We ran r2SCAN meta-GGA on Ag5In in C2/m and found that its unscreened plasma energy of free electrons is 8.14 eV, its least unscreened plasma energy over polarisations is 7.95 eV, its plasmonic quality −ε1/ε2 at 633 nm is 2.8, its sunlight absorbed by an opaque piece is 16 %, its daylight through a 10 nm film is 42 % and its width of hyperbolic range is 0.00 eV. We ran r2SCAN meta-GGA on NbSnSb in Fmmm and found that its unscreened plasma energy of free electrons is 2.95 eV, its least unscreened plasma energy over polarisations is 2.71 eV, its lowest plasmon is 16.73 eV, its sunlight absorbed by an opaque piece is 48 %, its daylight through a 10 nm film is 18 % and its width of hyperbolic range is 0.00 eV.